DFT results

| Compound | Symmetry | System | Theory | Remark | Result |
|---|---|---|---|---|---|
| digallium pentatelluride (Ga$_2$Te$_5$) | Cmc2$_1$, #36 | - | rVV10 | - | lowest zone-center optical phonon frequency (negative if imaginary) 18.16 1/cm |
| Cu4SnSb | P4/mmm | on the lattice of Ag4SnSb | MS-PBEl | - | density of states N(E) averaged over approximately E$_F$ ± 0.2 eV 0.408 states/eV per atom |
| TaRh | Pmma, #51 | - | GGA-PBEsol | - | average volume per atom 15.5 Å^3/atom |
| YSi$_2$NbO$_8$ | I$\bar{4}$, #82 | - | r²SCAN+rVV10 | - | ΔE$_f$ -3.18 eV per atom |
| AlNi3Pt4 | I4/mmm | - | DFT-LDA | doubtful: it includes the strain energy of another functional's geometry | mixing energy relative to NiPt and AlPt in the P4/mmm structure -83.64 meV/atom |
| CsPdBr$_3$ | C2/m, #12 | (100) in-plane biaxial strain of +3% | r²SCAN+D3(BJ)-ATM | - | average volume per atom 37.1 Å^3/atom |
| ordered In$_{0.5}$Ga$_{0.5}$Te | P3m1, #156 | (0001) in-plane biaxial strain of -1.2% | rVV10 | - | average volume per atom 33.8 Å^3/atom |
| RaPdO$_3$ | P6$_3$mc, #186 | - | r²SCAN+D3(BJ) | - | mean high-frequency relative permittivity 5.279; long-wavelength index of refraction (isotropic average) 2.298 |
| Zn3MoO6 | R3 | -1% biaxial strain in the (0001) plane | HSE | - | calculated E$_{gap}$ 3.20 eV |
| RbK2ReO4 | I-4, no. 82 | P = 15 GPa | WC | - | calculated lowest direct band-gap energy E$_{dir}$ 2.168 eV |
| CuInSn | P4/nmm, #129 | - | WC | doubtful: it includes the strain energy of another functional's geometry | energy per atom referenced to the F$\bar{4}$3m structure 4.85 meV/atom |
| YAgSeS | P3m1, #156 | 3:3 superlattice | r²SCAN | - | mean high-frequency relative permittivity 6.622; long-wavelength index of refraction (isotropic average) 2.573; optical anisotropy Δn (n$_e$ − n$_o$) -0.012 |
| Ca$_4$Ga$_6$O$_{13}$ | I$\bar{4}$3m, #217 | - | SevenNet-l3i5 (machine-learned potential) | - | ΔE$_f$ -2.27 eV per atom |
| AgTaW2Mo4 | P4/mmm | - | EAM (force field) | - | bulk modulus K 243 GPa |
| CuGa$_3$As$_2$Te$_2$ | P$\bar{4}$m2, #115 | - | DFT-LDA | - | second-order elastic constant C$_{44}$ 42.33 GPa; polycrystalline Poisson's ratio ν (Hill average) 0.284; longitudinal acoustic velocity (polycrystalline average) 4.319 km s⁻¹; transverse elastic wave velocity in the polycrystal 2.372 km s⁻¹; Debye temperature derived from elastic moduli 271.7 K |
| RbLiZn$_3$O$_4$ | Cm, #8 | - | SevenNet-l3i5+D3(BJ) (machine-learned potential) | - | G$_H$ 37.27 GPa; isotropic Young's modulus in the Voigt–Reuss–Hill (VRH) scheme 97.52 GPa; polycrystalline Poisson's ratio ν (Hill average) 0.308; longitudinal acoustic velocity (polycrystalline average) 5.157 km s⁻¹; transverse elastic wave velocity in the polycrystal 2.716 km s⁻¹; Debye temperature derived from elastic moduli 385.8 K |
| ordered Ba$_{0.8}$Ca$_{0.2}$Te | I4/mmm, #139 | biaxially strained by +2.4% in the (110) plane, cell otherwise fixed | PBEsol+D3(BJ) | - | calculated lowest direct band-gap energy E$_{dir}$ 1.529 eV |
| Sc$_6$Al$_2$CN | Fm$\bar{3}$m, #225 | uniaxial strain ∥ [111]: -2.4% | r²SCAN | - | a 8.859 Å; mass density 3.343 g/cc; average nearest-neighbor distance ⟨d$_{NN}$⟩ 2.387 Å; smallest first-neighbour distance of scandium 2.207 Å; maximum first-shell Sc–neighbour separation r$_{max}$ 2.223 Å; strain averaged over the two transverse directions 0.448 % |
| ordered Mg$_{0.5}$Zn$_{0.5}$Te | Pmn2$_1$, #31 | - | HSE | - | calculated E$_{gap}$ 2.63 eV |
| Cu$_2$MgCl$_4$ | P$\bar{4}$2m, #111 | - | GGA-PBEsol | - | static dielectric constant κ 6.0 |
| Lu$_2$ZrO$_5$ | C2/c, #15 | - | GGA-PBEsol | - | static dielectric constant κ 19.9 |
| ZrNbGe$_2$Sb$_2$ | P4mm, #99 | (001) in-plane biaxial strain of -1% | PBEsol+DMFT | - | largest long-lived d-shell local moment in the paramagnetic state 0.086 Bohr magnetons; largest instantaneous d-electron local moment 1.732 Bohr magnetons; quasiparticle mass renormalization 1.037 |
| ordered ZnSe$_{0.375}$Te$_{0.625}$ | P3m1, #156 | - | Stillinger-Weber (force field) | without LO-TO splitting | top zone-centre optical mode 311 1/cm |
| In4AlN2As3 | R3m | - | HISS | - | density of states N(E) averaged over approximately E$_F$ ± 0.2 eV 0.066 states/eV per atom |